DFT results

Sr32RhSn15 (Im-3m) / r2SCAN (remark: the magnetic order is undecided) / largest atomic moment 0.11 μB / magnetisation 0.01 T / size of the spin polarisation at Fermi level 90 %
Sr2NiO3 (Immm) / r2SCAN+rVV10 / formation energy -2.46 eV/atom
Rb2Na3InO4 (Pnnm) / r2SCAN+rVV10 / bulk modulus 51 GPa
KBa5Po(BO3)3 (P6_3mc), H interstitial defect (H_i) / r2SCAN, against HSE06's band edges / formation energy of interstitial H⁺ at the valence-band top -0.45 eV
(201) Hf2Zr4AgHg surface (Pmmm) / r2SCAN+rVV10 / surface energy 2.16 J/m2
LaAc4Ni2Pd2In (P2/m) / r2SCAN / density 9.01 g/cm³ / cohesive energy 4.29 eV/atom / states at Fermi level 0.747 per eV per atom
HfGeO3 (R-3) / r2SCAN / density 6.09 g/cm³ / cohesive energy 6.35 eV/atom
(01-12) Ti2C surface (P-3m1) / r2SCAN / work function 3.56 eV